DFT results

Formula, Space group, Theory, Result, observed
tetragonal KRbS, P4/nmm, r²SCAN, hole mass (harmonic mean over directions) 1.928 m_e, -
monoclinic BeCd2S2Se2Zn, Pm, HSE, calculated band gap 2.60 eV, -
rock-salt AlP, Fm-3m, r²SCAN, formation energy -0.38 eV per atom, "AlP (F-43m): formation enthalpy = -166.5 kJ/mol (single crystal, 298 K)"
Ca3Al4Ga2, P-62m, HSE, calculated band gap 0.00 eV, -